DFT results

Al(C2H5)I_ads → Al(C2H5)_ads + I_ads on aluminum-terminated Al3Ta(110) by r2SCAN+rVV10//rev-vdW-DF2 (remark: this method puts whole depositions too far uphill) → reaction energy with each species adsorbed separately 0.38 eV
an O vacancy near the interface of amorphous Al2O3 on amorphous InGa3Zn2O8, 0.3 Å into the amorphous InGa3Zn2O8 from interface 1, total charge +1, reaction: H in the O vacancy → the vacancy + H on a nearby anion by r2SCAN + harmonic transition-state theory (remark: one path at one site in one model; only H's modes are counted; no tunnelling; not checked against measurements) → hydrogen-to-deuterium isotope effect on the forward reaction rate at 125 °C 2.1, hydrogen-to-deuterium isotope effect on the forward reaction rate at 400 °C 1.7, KIE (kH/kD) of the reverse reaction at 125 °C 4.9, KIE (kH/kD) of the reverse reaction at 400 °C 2.6
TiCl4 adsorbed on bare monoclinic HfO2(-111), coverage 0.76 per nm², intact by HSE06-D3//r2SCAN+rVV10 (remark: not checked against measurements) → adsorption energy (negative if bound) -3.38 eV
SiCO glass without hydrogen (carbon content 9 at.%, represented by Si42C10O64), reaction Si-O + HF → Si-F + H-O of one molecule with one Si-O bond, saddle-point geometry for one typical bond, originally r(Si–O) = 1.63 Å, θ(Si–O–Si) = 134°, CN(attacked Si) = 4 O, CN(leaving O) = 2 Si by r2SCAN+rVV10 (remark: the glass is a bond-switching model; the attacked bond doesn't fully break) → imaginary frequency ωi of the unstable mode in an otherwise rigid glass 283 cm⁻¹, leaving-group distance d(Si–O_lg) at the attacked Si 1.75 Å, r(Si_attacked–F_molecule) 2.02 Å, d(F_molecule–H_transferred) 1.42 Å, internuclear distance r from the migrating H to the leaving-group O 1.06 Å